Computed values

dissociation of adsorbed CHOH into HCO* and H* on Al-terminated Al$_3$Ta(110)
functional: rev-vdW-DF2
O–H distance in the transition state, breaking bond: 1.30 Å
imaginary frequency of the transition state (magnitude, rigid slab): 1423 cm^-1
Bader charge on the adsorbate in the transition state (net): -1.55 e
ZPE difference between transition state and initial state: -0.17 eV